First-principles data

[HSE06 on r2SCAN geometries] amorphous InGaZnO4, O atom (bonded to 2 Ga and 1 Zn; 2.53 Å from the defect) at interstitial H (charge -1; as a hydroxyl; nearest metals Zn at 2.2 Å, Ga at 2.4 Å, Ga at 2.6 Å, In at 2.7 Å and Ga at 3.1 Å) (remark: such values missed their lab check; a learned potential made the glass; the structure isn't a minimum in HSE06; metals trap two of the electrons, and in HSE06 such forms are almost never as stable as charge +1; includes a lasting rearrangement of the glass; the sign means little, as η is near 1): ¹⁷O quadrupole coupling constant (C_Q) = -5.79 MHz